Simulation summary

Zr-O bond breaking by HF(aq) in ZrO2 modeled as a ZrF3-OZr(OH)3 cluster, 3 additional explicit water molecules, 1 M etchant, pathway in which the metal first binds the incoming group; LC-ωPBE-D3(BJ)/SMD//B3LYP-D4 (remark: this method missed its lab check; another path, with a much lower barrier, may be taken instead; the metal has fewer neighbors than in many solids, so may react far more easily than its film; the metal may hold too few waters; ωB97M-V's barriers on metals are below measured ones; forms with a further bridge, which can be much lower, were left out); activation free energy at 25 °C (largest rise from the reactants or any earlier minimum): 56.6 kJ mol⁻¹; log10 of the per-bond transition state theory rate in s⁻¹ at 25 °C in 1 M etchant: 2.9
Si-H bond cleavage in Si(OSiH3)(SiH3)2-H (cluster model of Si native oxide) by aqueous OH⁻, 3 additional explicit H₂O, etchant at 1 mol L⁻¹, associative reaction path; r2SCAN-D4/SMD//B3LYP-D4 (remark: this method missed its lab check; rough, as its top isn't a saddle); activation free energy at 25 °C (largest rise from the reactants or any earlier minimum): 35.3 kJ mol⁻¹; log10 of the per-bond transition state theory rate in s⁻¹ at 25 °C in 1 M etchant: 6.6
Hf–O bond cleavage by HCl in the hafnium silicate cluster model Hf(OH)3-OSi(OH)3 in aqueous solution, reactants plus 3 explicit H2O, preformed etchant complex conc. 1 M, incoming group attaches to the metal first; r2SCAN-D4/SMD//B3LYP-D4 (remark: this method missed its lab check; rough, as its top isn't a saddle; the metal has fewer neighbors than in many solids, so may react far more easily than its film; the metal may hold too few waters; ωB97M-V's barriers on metals are below measured ones; forms with a further bridge, which can be much lower, were left out); activation free energy at 25 °C (largest rise from the reactants or any earlier minimum): 67.1 kJ mol⁻¹; log10 of the reaction rate per bond in 1/s from the Eyring equation at 25 °C with the preassociated etchant complex at 1 M: 1.0
the aqueous cleavage of the In-N bond of InCl2(H2O)-NH2 (a cluster model of InN) by HBr, 3 further explicit waters, etchant at 1 mol/L, its parts already together, a path on which the metal first binds the new group; r2SCAN-D4/SMD//B3LYP-D4 (remark: this method missed its lab check; the metal has fewer neighbors than in many solids, so may react far more easily than its film; the metal may hold too few waters; ωB97M-V's barriers on metals are below measured ones); activation free energy at 25 °C (largest rise from the reactants or any earlier minimum): 51.0 kJ mol⁻¹; log10 of the reaction rate per bond in 1/s from the Eyring equation at 25 °C with the preassociated etchant complex at 1 M: 3.9
scission by HF(aq) with H3PO4(aq) of the Si–N bond in the Si(NHSiH3)3-NH2 cluster model of SiN_x, 3 extra explicit H2O, [preassociated etchant] = 1 M, associative mechanism; ωB97M-V/C-PCM//B3LYP-D4 (remark: this method missed its lab check; ωB97M-V's Si-N barriers are far below those from measured etch rates); largest free energy barrier at 25 °C measured from the reactants or any preceding on- or off-pathway minimum: 68.3 kJ mol⁻¹; log10 of the reaction rate per bond in 1/s from the Eyring equation at 25 °C with the preassociated etchant complex at 1 M: 0.8
aqueous wet-etch step in which water, with help from H3PO4, breaks the Si-O bond of the low-k OSG model Si(OSiH3)2(CH3)-OSiH3, 3 extra explicit H2O, [etchant] = 1 M, direct, adduct-free alternative to the lowest pathway found; ωB97M-V/SMD//B3LYP-D4 (remark: this method missed its lab check); activation free energy at 25 °C (largest rise from the reactants or any earlier minimum): 107.0 kJ mol⁻¹
the aqueous oxidation of the Si-Si bond of SiH2(OH)-SiH2CH3 (a cluster model of carbon-doped silicon) by HO2⁻, 3 further explicit waters, etchant at 1 mol/L, multistep oxidation; DLPNO-CCSD(T)/CBS//B3LYP-D4 plus ωB97M-V/SMD solvation (remark: this method missed its lab check); activation free energy at 25 °C (largest rise from the reactants or any earlier minimum): 32.7 kJ mol⁻¹; log10 of the per-bond transition state theory rate in s⁻¹ at 25 °C in 1 M etchant: 7.1
HF-induced rupture of the Zn–O bond of Zn(OH)(H2O)2–OZn(OH)(H2O)2 in aqueous medium (cluster representing an oxide of In, Ga, Zn or Sn, like IGZO or ITO), explicit solvation by 3 extra H2O, etchant conc. 1 M, alternate mechanism to the lowest found, via initial addition of the new ligand to the metal; ωB97M-V/C-PCM//B3LYP-D4 (remark: this method missed its lab check; the metal has fewer neighbors than in many solids, so may react far more easily than its film; the metal may hold too few waters; ωB97M-V's barriers on metals are below measured ones; forms with a further bridge, which can be much lower, were left out); activation free energy at 25 °C (largest rise from the reactants or any earlier minimum): 39.0 kJ mol⁻¹
HF-assisted hydrolysis of the Si–O bond in the SiO2 cluster model Si(OH)3-OSiH3 in aqueous solution, with 3 extra explicit water molecules and 1 M etchant, via an associative route other than the lowest route identified; LC-ωPBE-D3(BJ)/SMD//B3LYP-D4 (remark: this method missed its lab check); activation free energy at 25 °C (largest rise from the reactants or any earlier minimum): 87.8 kJ mol⁻¹
hydrolysis of the Ga–P bond in the GaP cluster model Ga(OH)2(H2O)-PH2 by H2O in aqueous solution, no further explicit waters, etchant at 1 mol/L, hydrolysis; ωB97M-V/C-PCM//B3LYP-D4 (remark: this method missed its lab check; the metal has fewer neighbors than in many solids, so may react far more easily than its film; the metal may hold too few waters; ωB97M-V's barriers on metals are below measured ones); activation free energy at 25 °C (largest rise from the reactants or any earlier minimum): 85.2 kJ mol⁻¹; log10 of the Eyring rate constant per bond (s⁻¹) in pure water at 25 °C: -2.1
neutral Si–N hydrolysis of Si(NH2)F2-NHSiH3 (Si3N4 cluster model) in water, associative mechanism in pure water, 3 extra explicit H2O, alternative to the lowest-energy path found; PBE0-D3(BJ)/SMD//B3LYP-D4 (remark: this method missed its lab check; the vibrations don't confirm a saddle; ωB97M-V's Si-N barriers are far below those from measured etch rates); activation free energy at 25 °C (largest rise from the reactants or any earlier minimum): 62.7 kJ mol⁻¹
Si nitride Si-N scission by HF (Si(OH)2F-NHSiH3 cluster, aqueous phase), 3 additional explicit H₂O, etchant at 1 mol L⁻¹, associative reaction path; PBE0-D3(BJ)/SMD//B3LYP-D4 (remark: this method missed its lab check; ωB97M-V's Si-N barriers are far below those from measured etch rates); activation free energy at 25 °C (largest rise from the reactants or any earlier minimum): 41.6 kJ mol⁻¹; log10 of the per-bond transition state theory rate in s⁻¹ at 25 °C in 1 M etchant: 5.5
scission by HF(aq) with HCl(aq) of the Si–N bond in the Si(NH2)3-NH2 cluster model of SiN_x, 3 extra explicit H2O, [preassociated etchant] = 1 M, associative mechanism; ωB97M-V/C-PCM//B3LYP-D4 (remark: this method missed its lab check; ωB97M-V's Si-N barriers are far below those from measured etch rates); activation free energy at 25 °C (largest rise from the reactants or any earlier minimum): 39.8 kJ mol⁻¹; log10 of the reaction rate per bond in 1/s from the Eyring equation at 25 °C with the preassociated etchant complex at 1 M: 5.8
aq. HO2⁻ oxidation of SiHF2-SiH3 (Si-Si bond, Si cluster model), 3 further explicit waters, etchant at 1 mol/L, a second alternative to the lowest path found, multistep oxidation; ωB97M-V/SMD//B3LYP-D4 (remark: this method missed its lab check; rough, as a constrained structure stands in for a saddle); activation free energy at 25 °C (largest rise from the reactants or any earlier minimum): 79.6 kJ mol⁻¹
silicon nitride wet-etch step in which water, aided by HF, cleaves the Si-N bond of the model cluster SiF3-N(SiH3)2 in aqueous solution, with 3 extra explicit water molecules and 1 M etchant, via an associative route other than the lowest route identified; LC-ωPBE-D3(BJ)/SMD//B3LYP-D4 (remark: this method missed its lab check; a structure keeps a stray imaginary mode; ωB97M-V's Si-N barriers are far below those from measured etch rates); activation free energy at 25 °C (largest rise from the reactants or any earlier minimum): 71.8 kJ mol⁻¹
rupture of the Si–O bond of Si(OH)F2-OSiH3 (a molecular model of SiO2) by F⁻-assisted water attack in aqueous medium, 3 additional explicit H₂O, etchant at 1 mol L⁻¹, associative reaction path; LC-ωPBE-D3(BJ)/SMD//B3LYP-D4 (remark: this method missed its lab check); largest free energy barrier at 25 °C measured from the reactants or any preceding on- or off-pathway minimum: 57.9 kJ mol⁻¹; log10 of the per-bond transition state theory rate in s⁻¹ at 25 °C in 1 M etchant: 2.6
the aqueous cleavage of the Si-C bond of Si(OSiH3)3-CH3 (a cluster model of a low-k organosilicate) by F⁻ with NH4⁺, 3 further explicit waters, etchant at 1 mol/L, its parts already together, direct path with no adduct; ωB97M-V/SMD//B3LYP-D4 (remark: this method missed its lab check); activation free energy at 25 °C (largest rise from the reactants or any earlier minimum): 180.7 kJ mol⁻¹; log10 of the reaction rate per bond in 1/s from the Eyring equation at 25 °C with the preassociated etchant complex at 1 M: -18.9
cleavage of the Si–C bond in Si(OH)3-CH2SiH3 (model cluster for SiC or SiCO) by aqueous HF2⁻, no further explicit waters, etchant at 1 mol/L, associative path; DLPNO-CCSD(T)/CBS//B3LYP-D4 plus ωB97M-V/SMD solvation (remark: this method missed its lab check; B3LYP-D4 and ωB97M-V disagree, so the saddle may be misplaced; with so few waters the separated reactants lie too high, so the etchant seems too reactive); activation free energy at 25 °C (largest rise from the reactants or any earlier minimum): 121.9 kJ mol⁻¹; log10 of the per-bond transition state theory rate in s⁻¹ at 25 °C in 1 M etchant: -8.6
Si-Si bond cleavage in Si(SiH3)2(OH)-SiH3 (a cluster model of silicon) by HF2⁻ in aqueous solution, with 4 extra explicit water molecules and 1 M etchant, via an associative route other than the lowest route identified; ωB97M-V/SMD//B3LYP-D4 (remark: this method missed its lab check); activation free energy at 25 °C (largest rise from the reactants or any earlier minimum): 76.5 kJ mol⁻¹
the aqueous oxidation of the Ga-As bond of Ga(OH)2(H2O)-AsH2 (a cluster model of GaAs) by H2O2, 3 further explicit waters, etchant at 1 mol/L, an alternative to the lowest path found, multistep oxidation; ωB97M-V/C-PCM//B3LYP-D4 (remark: this method missed its lab check; probably too high, as this functional overestimates saddles with a long O-O bond; the metal has fewer neighbors than in many solids, so may react far more easily than its film; the metal may hold too few waters; ωB97M-V's barriers on metals are below measured ones); activation free energy at 25 °C (largest rise from the reactants or any earlier minimum): 125.1 kJ mol⁻¹
Si–Ge bond cleavage in SiH(SiH3)2-GeH3 (a cluster model of SiGe) by HF2⁻ in aqueous solution, 3 additional explicit H₂O, etchant at 1 mol L⁻¹, associative reaction path; r2SCAN-D4/SMD//B3LYP-D4 (remark: this method missed its lab check; a lower path may exist; ωB97M-V's barriers for Ge and SiGe are far above those from measured etch rates); activation free energy at 25 °C (largest rise from the reactants or any earlier minimum): 104.4 kJ mol⁻¹; log10 of the per-bond transition state theory rate in s⁻¹ at 25 °C in 1 M etchant: -5.5
H3O⁺-promoted hydrolysis of the Si–F bond of Si(OH)F2-F in aqueous acid, 3 additional explicit H₂O, etchant at 1 mol L⁻¹, associative reaction path; ωB97M-V/C-PCM//B3LYP-D4 (remark: this method missed its lab check; probably too high, as the hydronium must stay beside the bond); activation free energy at 25 °C (largest rise from the reactants or any earlier minimum): 95.2 kJ mol⁻¹; log10 of the per-bond transition state theory rate in s⁻¹ at 25 °C in 1 M etchant: -3.9
Al(OH)2(H2O)–OAl(OH)2(H2O) + H3O⁺(aq) (Al–O acid hydrolysis, Al2O3 cluster model), 3 extra explicit H2O, [etchant] = 1 M, hydrolysis pathway; ωB97M-V/SMD//B3LYP-D4 (remark: this method missed its lab check; the metal has fewer neighbors than in many solids, so may react far more easily than its film; the metal may hold too few waters; ωB97M-V's barriers on metals are below measured ones; forms with a further bridge, which can be much lower, were left out); activation free energy at 25 °C (largest rise from the reactants or any earlier minimum): 54.9 kJ mol⁻¹; log10 of the per-bond transition state theory rate in s⁻¹ at 25 °C in 1 M etchant: 3.2
Ga-O bond breaking by HCl(aq) in Ga2O3 modeled as a Ga(OH)2(H2O)-OGa(OH)2(H2O) cluster, reactants plus 3 explicit H2O, preformed etchant complex conc. 1 M, incoming group attaches to the metal first; PBE0-D3(BJ)/SMD//B3LYP-D4 (remark: this method missed its lab check; the metal has fewer neighbors than in many solids, so may react far more easily than its film; the metal may hold too few waters; ωB97M-V's barriers on metals are below measured ones; forms with a further bridge, which can be much lower, were left out); activation free energy at 25 °C (largest rise from the reactants or any earlier minimum): 31.7 kJ mol⁻¹; log10 of the reaction rate per bond in 1/s from the Eyring equation at 25 °C with the preassociated etchant complex at 1 M: 7.2
Si-H bond breaking in SiH2F-H (etch species: OH⁻, solvent: water), 3 additional explicit H₂O, etchant at 1 mol L⁻¹, associative reaction path; ωB97M-V/SMD//B3LYP-D4 (remark: this method missed its lab check); activation free energy at 25 °C (largest rise from the reactants or any earlier minimum): 59.0 kJ mol⁻¹; log10 of the per-bond transition state theory rate in s⁻¹ at 25 °C in 1 M etchant: 2.5; log_10 of the per-bond second-order Eyring rate constant (M⁻¹ s⁻¹) at 25 °C in the dilute limit: 6.2
the aqueous oxidation of the Ge-H bond of GeH(GeH3)2-H (a cluster model of germanium) by HO2⁻, 6 further explicit waters, etchant at 1 mol/L, one-step oxidation; PBE0-D3(BJ)/SMD//B3LYP-D4 (remark: this method missed its lab check; ωB97M-V's barriers for Ge and SiGe are far above those from measured etch rates); activation free energy at 25 °C (largest rise from the reactants or any earlier minimum): 108.4 kJ mol⁻¹; log10 of the per-bond transition state theory rate in s⁻¹ at 25 °C in 1 M etchant: -6.2
the aqueous cleavage of the Si-Si bond of Si(SiH3)2(OH)-SiH3 (a cluster model of silicon) by water, no further explicit waters, etchant at 1 mol/L, direct path with no adduct; r2SCAN-D4/SMD//B3LYP-D4 (remark: this method missed its lab check); activation free energy at 25 °C (largest rise from the reactants or any earlier minimum): 149.1 kJ mol⁻¹; log10 of the Eyring rate constant per bond (s⁻¹) in pure water at 25 °C: -13.3
aqueous cleavage of the Si-O bond of SiH(OH)2-OSiH3 (a cluster model of hydrogen silsesquioxane) by acid hydrolysis with H3O⁺, 3 additional explicit H₂O, etchant at 1 mol L⁻¹, associative reaction path; r2SCAN-D4/SMD//B3LYP-D4 (remark: this method missed its lab check; probably too high, as the hydronium must stay beside the bond); activation free energy at 25 °C (largest rise from the reactants or any earlier minimum): 78.9 kJ mol⁻¹; log10 of the per-bond transition state theory rate in s⁻¹ at 25 °C in 1 M etchant: -1.0
Sc–O bond cleavage in Sc(OH)F(H2O)-OSc(OH)2(H2O) (a cluster model of Sc2O3) by HF2⁻ in aqueous solution, explicit solvation by 3 extra H2O, etchant conc. 1 M, alternate mechanism to the lowest found, via initial addition of the new ligand to the metal; PBE0-D3(BJ)/SMD//B3LYP-D4 (remark: this method missed its lab check; the metal has fewer neighbors than in many solids, so may react far more easily than its film; the metal may hold too few waters; ωB97M-V's barriers on metals are below measured ones; forms with a further bridge, which can be much lower, were left out); activation free energy at 25 °C (largest rise from the reactants or any earlier minimum): 48.1 kJ mol⁻¹
Si-Si bond cleavage in SiH2(OH)-Si(OH)3 (a cluster model of silicon) by HF2⁻ in aqueous solution, 3 additional explicit H₂O, etchant at 1 mol L⁻¹, associative reaction path; r2SCAN-D4/SMD//B3LYP-D4 (remark: this method missed its lab check; B3LYP-D4 and ωB97M-V disagree, so the saddle may be misplaced); activation free energy at 25 °C (largest rise from the reactants or any earlier minimum): 96.5 kJ mol⁻¹; log10 of the per-bond transition state theory rate in s⁻¹ at 25 °C in 1 M etchant: -4.1
the aqueous cleavage of the In-O bond of [In(OH)3-OSi(OH)3]⁻ (a cluster model of a silicate of In) by water, 3 further explicit waters, in pure water, hydrolysis; r2SCAN-D4/SMD//B3LYP-D4 (remark: this method missed its lab check; the metal has fewer neighbors than in many solids, so may react far more easily than its film; the metal may hold too few waters; ωB97M-V's barriers on metals are below measured ones; forms with a further bridge, which can be much lower, were left out); activation free energy at 25 °C (largest rise from the reactants or any earlier minimum): 23.9 kJ mol⁻¹; log10 of the Eyring rate constant per bond (s⁻¹) in pure water at 25 °C: 8.6
Si–N bond cleavage in Si(NH2)3-NHCH3 (a cluster model of SiCN) by OH⁻ in aqueous solution, 3 additional explicit H₂O, etchant at 1 mol L⁻¹, associative reaction path; PBE0-D3(BJ)/SMD//B3LYP-D4 (remark: this method missed its lab check; ωB97M-V's Si-N barriers are far below those from measured etch rates); activation free energy at 25 °C (largest rise from the reactants or any earlier minimum): 78.3 kJ mol⁻¹; log10 of the per-bond transition state theory rate in s⁻¹ at 25 °C in 1 M etchant: -0.9